Calculated properties

We ran r2SCAN-D4/SMD//B3LYP-D4 with no outer waters on the aqueous conversion of [RuO2(C6H6O7)(H2O)] (trigonal bipyramidal, triplet, ligand bound by 1 alcohol O and 1 carboxyl O, protonated at carboxyl O ×2) to [RuO(C6H6O7)(OH)2(H2O)] (octahedral, singlet, ligand bound by 1 alcohol O and 1 carboxyl O, protonated at carboxyl O ×2) (balanced by liquid water; ligand, in any protonation state: citrate) (remark: not checked against measurements) and found that its standard Gibbs free energy change at 25 °C is 8.8 kJ mol⁻¹.

When the aqueous conversion of [Sr(C2H4NO2)(OH)(H2O)6] (distorted dodecahedral, singlet, ligand bound by 1 carboxyl O) to [Sr(C2H4NO2)(OH)(H2O)4] (capped octahedral, singlet, ligand bound by 1 amine N and 1 carboxyl O) (balanced by liquid water; ligand, in any protonation state: glycinate) is calculated with r2SCAN-D4/SMD//B3LYP-D4 with no outer waters (remark: not checked against measurements), the standard Gibbs free energy change at 25 °C is 8.9 kJ mol⁻¹.

We ran LC-ωPBE-D3(BJ)/SMD//B3LYP-D4 with no outer waters on the aqueous conversion of [Bi(CH3N5)(OH)2(H2O)3]⁺ (distorted octahedral, singlet, ligand bound by 1 ring N, protonated at ring N) to [Bi(CH3N5)(OH)2(H2O)2]⁺ (square pyramidal, singlet, ligand bound by 1 ring N, protonated at ring N) (balanced by liquid water; ligand, in any protonation state: 5-aminotetrazolate) (remark: not checked against measurements) and found that its standard Gibbs free energy change at 25 °C is -14.1 kJ mol⁻¹.

We ran PBE0-D3(BJ)/SMD//B3LYP-D4 with no outer waters on the aqueous conversion of [Pb(C2H3N3)2(H2O)3]²⁺ (roughly square pyramidal, singlet, ligand bound by 2 ring N, protonated at ring N ×2) to [Pb(C2H3N3)2(H2O)2]²⁺ (seesaw, singlet, ligand bound by 2 ring N, protonated at ring N ×2) (balanced by liquid water; ligand, in any protonation state: 1,2,4-triazole) (remark: not checked against measurements) and found that its standard Gibbs free energy change at 25 °C is -3.9 kJ mol⁻¹.

We ran PBE0-D3(BJ)/SMD//B3LYP-D4 with no outer waters on the aqueous conversion of [RuO2(C3H3O4)(OH)(H2O)] (trigonal bipyramidal, triplet, ligand bound by 1 carboxyl O, protonated at carboxyl O) to [RuO2(C3H3O4)(OH)(H2O)] (trigonal bipyramidal, singlet, ligand bound by 1 carboxyl O, protonated at carboxyl O) (ligand, in any protonation state: malonate) (remark: not checked against measurements) and found that its standard Gibbs free energy change at 25 °C is 13.3 kJ mol⁻¹.

When the aqueous conversion of [Sr(NO3)(OH)(H2O)6] (distorted dodecahedral, singlet, ligand bound by 1 O) to [Sr(NO3)(OH)(H2O)5] (capped trigonal prismatic, singlet, ligand bound by 1 O) (balanced by liquid water; ligand, in any protonation state: nitrate) is calculated with PBE0-D3(BJ)/SMD//B3LYP-D4 with no outer waters (remark: not checked against measurements), the standard Gibbs free energy change at 25 °C is -12.8 kJ mol⁻¹.

We ran LC-ωPBE-D3(BJ)/SMD//B3LYP-D4 with no outer waters on the aqueous conversion of [Fe(C6H15NO3)(H2O)5]³⁺ (octahedral, sextet, ligand bound by 1 alcohol O, protonated at alcohol O ×2 and amine N) to [Fe(C6H15NO3)(H2O)4]³⁺ (octahedral, sextet, ligand bound by 1 alcohol O and 1 alcohol OH, protonated at alcohol O, amine N and coordinated alcohol O) (balanced by liquid water; ligand, in any protonation state: triethanolamine) (remark: not checked against measurements) and found that its standard Gibbs free energy change at 25 °C is 14.1 kJ mol⁻¹.

We ran PBE0-D3(BJ)/SMD//B3LYP-D4 with no outer waters on the aqueous conversion of [V(C2H4O2)(OH)(H2O)4]²⁺ (octahedral, triplet, ligand bound by 1 carboxyl O, protonated at carboxyl O) to [V(C2H3O2)(H2O)5]²⁺ (octahedral, triplet, ligand bound by 1 carboxyl O) (balanced by liquid water; ligand, in any protonation state: acetate) (remark: not checked against measurements) and found that its standard Gibbs free energy change at 25 °C is 6.1 kJ mol⁻¹.

We ran ωB97M-V/SMD//B3LYP-D4 with 12 explicit outer waters and a learned potential's vibrations on the aqueous conversion of [Hg(C3H2O4)2(H2O)2]²⁻ (trigonal bipyramidal, singlet, ligand bound by 3 carboxyl O) to [Hg(C3H2O4)2(H2O)2]²⁻ (square pyramidal, singlet, ligand bound by 3 carboxyl O) (ligand, in any protonation state: malonate) (remark: not checked against measurements; unsure by about 10 kJ/mol) and found that its standard Gibbs free energy change at 25 °C is 5.0 kJ mol⁻¹.

When the aqueous conversion of [Zr(C6H5O3)(OH)3(H2O)] (distorted octahedral, singlet, ligand bound by 1 carbonyl O and 1 phenolic O) to [Zr(C6H5O3)(OH)3] (trigonal bipyramidal, singlet, ligand bound by 1 carbonyl O and 1 phenolic O) (balanced by liquid water; ligand, in any protonation state: maltolate) is calculated with LC-ωPBE-D3(BJ)/SMD//B3LYP-D4 with no outer waters (remark: not checked against measurements), the standard Gibbs free energy change at 25 °C is 9.7 kJ mol⁻¹.

We ran LC-ωPBE-D3(BJ)/SMD//B3LYP-D4 with no outer waters on the aqueous conversion of [Ce(C6H4O2)2(C6H5O2)(OH)]³⁻ (roughly octahedral, doublet, ligand bound by 5 phenolic O, protonated at phenolic O) to [Ce(C6H4O2)3]³⁻ (octahedral, doublet, ligand bound by 6 phenolic O) (balanced by liquid water; ligand, in any protonation state: catecholate) (remark: not checked against measurements) and found that its standard Gibbs free energy change at 25 °C is -9.7 kJ mol⁻¹.

We ran r2SCAN-D4/SMD//B3LYP-D4 with no outer waters on the aqueous conversion of [Pt(CH2N5)(OH)(H2O)2] (square planar, singlet, ligand bound by 1 ring N) to [Pt(CH3N5)(OH)2(H2O)] (square planar, singlet, ligand bound by 1 ring N, protonated at ring N) (balanced by liquid water; ligand, in any protonation state: 5-aminotetrazolate) (remark: not checked against measurements) and found that its standard Gibbs free energy change at 25 °C is 1.4 kJ mol⁻¹.

We ran PBE0-D3(BJ)/SMD//B3LYP-D4 with no outer waters on the aqueous conversion of [Ti(H2PO4)2(OH)3(H2O)]⁻ (octahedral, singlet, ligand bound by 2 phosphoryl O, protonated at phosphoryl O ×4) to [Ti(HPO4)2(OH)(H2O)2]⁻ (octahedral, singlet, ligand bound by 3 phosphoryl O, protonated at phosphoryl O ×2) (balanced by liquid water; ligand, in any protonation state: phosphate) (remark: not checked against measurements) and found that its standard Gibbs free energy change at 25 °C is 3.6 kJ mol⁻¹.

We ran LC-ωPBE-D3(BJ)/SMD//B3LYP-D4 with no outer waters on the aqueous conversion of [Ba(H2SiO4)(H2O)8] (distorted capped square antiprismatic, singlet, ligand bound by 1 O, protonated at O ×2) to [Ba(H3SiO4)(OH)(H2O)6] (dodecahedral, singlet, ligand bound by 1 O, protonated at O ×3) (balanced by liquid water; ligand, in any protonation state: silicate) (remark: not checked against measurements) and found that its standard Gibbs free energy change at 25 °C is -5.5 kJ mol⁻¹.

When the aqueous conversion of [Mn(C2H7NO)2(H2O)2]²⁺ (distorted octahedral, sextet, ligand bound by 2 alcohol OH and 2 amine N, protonated at coordinated alcohol O ×2) to [Mn(C2H7NO)2(H2O)3]²⁺ (octahedral, sextet, ligand bound by 1 alcohol OH and 2 amine N, protonated at alcohol O and coordinated alcohol O) (balanced by liquid water; ligand, in any protonation state: ethanolamine) is calculated with PBE0-D3(BJ)/SMD//B3LYP-D4 with no outer waters (remark: not checked against measurements), the standard Gibbs free energy change at 25 °C is 14.2 kJ mol⁻¹.

When the aqueous conversion of [Ce(C3H5O3)(H2O)7]²⁺ (tricapped trigonal prismatic, doublet, ligand bound by 1 alcohol OH and 1 carboxyl O, protonated at coordinated alcohol O) to [Ce(C3H5O3)(H2O)7]²⁺ (square antiprismatic, doublet, ligand bound by 1 carboxyl O, protonated at alcohol O) (ligand, in any protonation state: L-lactate) is calculated with LC-ωPBE-D3(BJ)/SMD//B3LYP-D4 with no outer waters (remark: not checked against measurements), the standard Gibbs free energy change at 25 °C is 4.9 kJ mol⁻¹.